DFT results

crystal	system	theory	remark	reaction energy of the ligand's uptake [eV]
NiCl$_2$ (10$\bar{1}$4)	reaction Ni* + Cl* + Hacnac(g) → Ni(acnac)* + HCl(g) (acnac = 4-iminopent-2-en-2-olate) at a top Ni atom (originally bonded to 5 Cl), 1.44 nm² supercell	ωB97M-V//r²SCAN+rVV10	not checked against measurements	0.02
fluorinated monoclinic ZrO2(-111), with 18.0 F per nm²	reaction Zr(HCOO)2* + F* + HCOOH(g) → Zr(HCOO)3* + HF(g) at a top Zr atom (originally bonded to 6 F; already out on the surface, 6.4 Å from its lattice site), in a rebuilt form of the surface, 1.33 nm² cell	r²SCAN+rVV10	not checked against measurements; includes a rearrangement of the surface; the surface has many rebuilt forms, and lower ones may exist; the surface is metastable, as it has a lower form	0.03
SnF$_4$ (001)	reaction Sn(NH3)* + NH3(g) → Sn(NH3)2* at a top Sn atom (originally bonded to 6 F), 1.65 nm² supercell	rev-vdW-DF2//r²SCAN+rVV10	not checked against measurements	-1.07
GaF3(01-12) at its fivefold site	reaction Ga(CO)* + CO(g) → Ga(CO)2* at a top Ga atom (originally bonded to 5 F), 2.01 nm² cell	r²SCAN+rVV10	not checked against measurements; a state may be metastable	1.57
clean MgO(100) surface	reaction MgCl2(PEt3)* + PEt3(g) → MgCl2(PEt3)2* at a top Mg atom (originally bonded to 5 O), 1.41 nm² supercell	rev-vdW-DF2//r²SCAN+rVV10	not checked against measurements; a state may be metastable; crowded by its periodic images	-0.55
BaF$_2$ (111)	reaction BaI* + F* + HI(g) → BaI2* + HF(g) at a top Ba atom (originally bonded to 7 F), 1.48 nm² supercell	rev-vdW-DF2//r²SCAN+rVV10	not checked against measurements; a state may be metastable	-0.06
fluorinated Y$_2$O$_3$(111) surface of the bixbyite phase at a F coverage of 3.1 nm⁻²	reaction YI* + F* + SiI4(g) → YI2* + SiFI3(g) at a top Y atom (originally bonded to 3 O and 3 F), 1.94 nm² supercell	rev-vdW-DF2//r²SCAN+rVV10	not checked against measurements; a state may be metastable	-0.15
AlF$_3$ (amorphous)	reaction Al* + TMEDA(g) → Al(TMEDA)* (TMEDA = tetramethylethylenediamine) at a top Al atom (originally bonded to 5 F), 1.39 nm² supercell	RPBE//r²SCAN+rVV10	not checked against measurements; a state may be metastable; one site of one small amorphous model	-0.48
GaN(0001), with three F for every four top Ga atoms	reaction Ga* + F* + Ga(NMe2)3(g) → Ga(NMe2)* + GaF(NMe2)2(g) at a top Ga atom (originally bonded to 3 N and 3 F), 1.40 nm² cell	r²SCAN+rVV10	not checked against measurements; the polar slab has an unscreened field	-0.81
fluorinated In$_2$O$_3$(111) surface of the bixbyite phase at a F coverage of 3.4 nm⁻²	reaction In(OCH3)* + F* + Si(CH3)3(OCH3)(g) → In(OCH3)2* + SiF(CH3)3(g) at a top In atom (originally bonded to 3 O and 3 F), 1.78 nm² supercell	HSE06-D3(BJ)//r²SCAN+rVV10	not checked against measurements	-0.43
clean Sc$_2$O$_3$(111) surface of the bixbyite phase	reaction Sc(CH3COO)* + CH3COOH(g) → Sc(CH3COO)2* + H* (on O) at a top Sc atom (originally bonded to 5 O), 1.67 nm² supercell	rev-vdW-DF2//r²SCAN+rVV10	not checked against measurements; a state may be metastable	-1.92
MgF$_2$ (110)	reaction Mg* + N2H4(g) → Mg(N2H4)* at a top Mg atom (originally bonded to 5 F), 1.58 nm² supercell	ωB97M-V//r²SCAN+rVV10	not checked against measurements	-2.09